Simulation summary

crystal & symmetry & case & theory & remark & 295 K Hall concentration (unsigned, from the mean Hall coefficient) [×10²² cm⁻³] & Hall mobility per nm of mean free path at 295 K [cm²/Vs] \\
\hline
YRu$_{2}$Ge$_{2}$ & I4/mmm & after r2SCAN structural relaxation & LAK + Boltzmann transport with a constant mean free path & the same calculation in r2SCAN missed its lab check & 3.45 & 1.22 \\